{"formula": "BaRuSb", "sg": "P4/nmm", "xc": "AM05", "density of states within about 0.2 eV of the Fermi level [states/eV per atom]": 0.764}